Calculated properties

* Gd-substituted polar orthorhombic ZrO2 with Gd on 6.25% of cation sites and 1.56% of the O sites vacant to compensate it, epitaxially strained to the (001) plane of the polar phase at 0% biaxial strain, in its own lowest-energy orientation, single Zr30Gd2O63 SQS: r2SCAN+rVV10 mean Gd charge state from Bader partitioning, positive for electron loss 2.21 e, mean Zr charge state from Bader partitioning, positive for electron loss 2.69 e, mean O charge state from Bader partitioning, positive for electron loss -1.35 e
* antipolar orthorhombic (Pbca) ZrO2 with Gd on 6.25% of the cation sites, Ce on 3.12% of the cation sites and compensating vacancies on 1.56% of the O sites, stress-free, one quasi-random Zr29Gd2CeO63 cell: r2SCAN+rVV10 mean Gd charge state from Bader partitioning, positive for electron loss 2.21 e, mean Zr charge state from Bader partitioning, positive for electron loss 2.68 e, mean Ce charge state from Bader partitioning, positive for electron loss 2.40 e, mean O charge state from Bader partitioning, positive for electron loss -1.34 e
* Gd-doped, O-deficient tetragonal HfO2 (P42/nmc) with Gd on 6.25% of cation sites and compensating vacancies on 1.56% of O sites, stress-free, Hf30Gd2O63 SQS supercell, one configuration: r2SCAN+rVV10 mean Gd charge state from Bader partitioning, positive for electron loss 2.22 e, mean Hf charge state from Bader partitioning, positive for electron loss 2.74 e, mean O charge state from Bader partitioning, positive for electron loss -1.37 e
* Hf0.5Zr0.5O2:Gd (12.5 cat%) in the monoclinic P21/c phase with compensating V_O on 3.12% of sites, epitaxially strained to the (001) plane of the polar phase at +2% biaxial strain, in its own lowest-energy orientation, single Hf14Zr14Gd4O62 SQS: r2SCAN+rVV10 mean Gd charge state from Bader partitioning, positive for electron loss 2.20 e, mean Hf charge state from Bader partitioning, positive for electron loss 2.71 e, mean Zr charge state from Bader partitioning, positive for electron loss 2.68 e, mean O charge state from Bader partitioning, positive for electron loss -1.36 e
* non-polar orthorhombic (Pbcn) HfO2 with Gd on 6.25% of the cation sites, Ce on 3.12% of the cation sites and compensating vacancies on 1.56% of the O sites, stress-free, one quasi-random Hf29Gd2CeO63 cell: r2SCAN+rVV10 mean Gd charge state from Bader partitioning, positive for electron loss 2.23 e, mean Hf charge state from Bader partitioning, positive for electron loss 2.73 e, mean Ce charge state from Bader partitioning, positive for electron loss 2.44 e, mean O charge state from Bader partitioning, positive for electron loss -1.36 e
* polar Pca2₁ HfO2 with cation-site Gd and anion-site F fractions of 3.12% and 1.56% respectively, stress-free, Hf31GdO63F SQS supercell, one configuration: r2SCAN+rVV10 mean Gd charge state from Bader partitioning, positive for electron loss 2.22 e, mean Hf charge state from Bader partitioning, positive for electron loss 2.73 e, mean O charge state from Bader partitioning, positive for electron loss -1.37 e, mean F charge state from Bader partitioning, positive for electron loss -0.82 e
* Gd-doped, O-deficient tetragonal Hf0.5Zr0.5O2 (P42/nmc) with Gd on 12.5% of cation sites and compensating vacancies on 3.12% of O sites, stress-free, Hf14Zr14Gd4O62 SQS supercell, one configuration: r2SCAN+rVV10 (remark: the tetragonal cell is distorted, and is tetragonal only on average; nearer to cubic than to tetragonal) mean Gd charge state from Bader partitioning, positive for electron loss 2.22 e, mean Hf charge state from Bader partitioning, positive for electron loss 2.73 e, mean Zr charge state from Bader partitioning, positive for electron loss 2.70 e, mean O charge state from Bader partitioning, positive for electron loss -1.37 e
* P42/nmc-phase ZrO2 with 6.25% Gd and 3.12% Ti cation substitution, compensated by vacancies on 1.56% of the O sites, stress-free, Zr29Gd2TiO63 SQS supercell, one configuration: r2SCAN+rVV10 mean Gd charge state from Bader partitioning, positive for electron loss 2.23 e, mean Zr charge state from Bader partitioning, positive for electron loss 2.69 e, mean Ti charge state from Bader partitioning, positive for electron loss 2.32 e, mean O charge state from Bader partitioning, positive for electron loss -1.35 e